DFT results

1. PbHF3 (P21/m, #11): r2SCAN ΔE(VB1–VB2) 0.00 eV